PET-OMAD-S (machine-learned potential) gives monoclinic Tl3Na2RbI6 (No. 12) a formation energy from the elements of -1.07 eV/atom.

PBEsol gives orthorhombic Au5Mg5SrBa (No. 47) a formation energy from the elements of -0.54 eV/atom.

LDA gives tetragonal SnAuCo (No. 139) (remark: doubtful: it includes the strain energy of another functional's geometry) a formation energy from the elements of 0.07 eV/atom.

LDA predicts that CdZnS2 (P3m1) (+2% biaxial strain in the (0001) plane) has an average electron effective mass of 0.14 m_0.

PBEsol predicts that tetragonal CdPu3 (No. 99) has a c33 of 74.35 GPa, a c44 of 47.68 GPa, a polycrystalline Poisson's ratio ν (Hill average) of 0.344, an aggregate compressional wave velocity V_P of 2.691 km/s, a v_t (polycrystal) of 1.312 km/s and a θ_D from elastic constants of 158.0 K.

HSE06 gives trigonal W2GaNaO8 (No. 164) a strong-absorption edge at α = 10 × 10⁴ cm⁻¹ of 6.495 eV, a reflectance at 589 nm of 8.255 %, a refractive index at 589 nm of 1.806, an imaginary part of the refractive index at 589 nm of 0.000, a refractive index at 193 nm of 2.635 and an imaginary part of the refractive index at 193 nm of 0.050.

r²SCAN predicts that orthorhombic ordered Rb0.5K0.5NbO3 (No. 38) has a calculated minimum direct energy gap of 2.952 eV.

BEEF-vdW predicts that monoclinic Ni3Sr2O8 (No. 12) has an average electron effective mass of 2.43 m_0.